compound; space group; system; functional; remark; p-orbital spin population in the atom's PAW sphere [electrons]
monoclinic HfO2; P2_1/c; P on the Hf site, charge 0, spin 1/2, about C1 symmetry, nucleus: O with 1 P at 1.57 Å and 2 Hf at 2.22 to 2.26 Å, 1.57 Å from the atom with the most spin; hybrid DFT (HSE06); this charge is never the stable one; 0.077
α-quartz SiO2; P3221; interstitial Ag, charge 0, spin 1/2, about C2 symmetry, nucleus: O with 2 Si at 1.63 to 1.64 Å and 1 Ag at 2.36 Å, 2.36 Å from the atom with the most spin, mean of 2 alike; hybrid DFT (HSE06); this charge is never the stable one; 0.007
wurtzite ZnO; P63mc; vacancy of Zn, charge +1, spin 3/2, about C3v symmetry, nucleus: O with 3 Zn at 1.91 Å, 3.41 Å from the atom with the most spin; hybrid DFT (HSE06); -; 0.105
β-Si3N4; -; vacancy–O complex (V_Si–O_i), charge -3, spin 1/2, about Cs symmetry, nucleus: N with 1 O at 1.33 Å and 2 Si at 1.75 Å, 1.33 Å from the atom with the most spin; hybrid DFT (HSE06); -; 0.168
InGaZnO4; P2/m; F in an interstitial position, Ga and Zn ordered in rows, charge +2, spin 3/2, about Cs symmetry, nucleus: O with 1 Ga at 1.90 Å and 2 Zn at 2.03 Å, with the most spin; hybrid DFT (HSE06); -; 0.528
ordered Hf0.5Zr0.5O2; Pc; Ga on the Hf site, polar orthorhombic phase, Hf and Zr in alternate (001) planes, charge +1, spin 1, about C1 symmetry, nucleus: O with 1 Ga at 2.01 Å, 1 Zr at 2.35 Å and 1 Hf at 2.47 Å, with the most spin; hybrid DFT (HSE06); a lower, rearranged state exists; 0.716
α-Al2O3; R-3c; N–H complex (N_O–H_i), charge -1, spin 1/2, about C1 symmetry, nucleus: O with 4 Al at 1.87 to 1.98 Å and 1 H at 2.04 Å, 2.04 Å from the atom with the most spin, mean of 2 alike; hybrid DFT (HSE06); this charge is never the stable one; 0.040
sinoite (Si2N2O); -; oxygen–silicon divacancy (V_O–V_Si), charge -3, spin 1/2, about C1 symmetry, nucleus: N with 3 Si at 1.72 to 1.74 Å, 1.74 Å from the atom with the most spin; hybrid DFT (HSE06); -; 0.039